Computed values

2×2 adatom structure of clean Ge(111), neutral S atom on Ge's site, 1.66 nm² surface cell by RPBE//r2SCAN+rVV10 (remark: r2SCAN+rVV10 missed its lab check; includes a rearrangement of the surface) -> energy change on moving the atom from the sixth atomic layer to a top-layer site that bears an adatom, negative if favourable -1.49 eV, total-energy difference E_2nd layer − E_6th layer -1.63 eV